Simulation summary

* Ru3Ge4 (space group No. 166): SevenNet-l3i5 (machine-learned potential) ΔHf -0.09 eV per atom
* NiPt9Ta2 (space group No. 123): SevenNet-0 (machine-learned potential) ΔHf -0.49 eV per atom
* Pb2GeSi (space group No. 160): DFT (PBEsol) ΔHf 0.37 eV per atom
* Sn2TiTaSe8 (space group No. 12): PET-OMat-S (machine-learned potential) ΔHf -0.62 eV per atom
* Ga2Cr3 (space group No. 127): MACE-MPA-0 (machine-learned potential) (remark: not the ground state) ΔHf 0.23 eV per atom
* Ru3TiCN3 (space group No. 156): MACE-MPA-0 (machine-learned potential) ΔHf 0.03 eV per atom
* CdPd3Mg4 (space group No. 166): LAK (remark: doubtful: it includes the strain energy of another functional's geometry) ΔHf -0.48 eV per atom
* MgYAu2 (space group Amm2): OFR2 ΔHf -0.69 eV per atom
* GaNi4La2Si3 (space group No. 115): DFT (r2SCAN) ΔHf -0.75 eV per atom
* alpha-NbO2: DFT (PBEsol) ΔHf -2.62 eV per atom [experiment: formation enthalpy -387.8 kcal/mol for Nb2O4 (298 K)]
* Fe2RuSr3O9 (space group No. 164): SCAN+rVV10 (remark: doubtful: it includes the strain energy of another functional's geometry) ΔHf -2.34 eV per atom
* GeSn11 (space group No. 157): DFT (PBEsol) ΔHf 0.02 eV per atom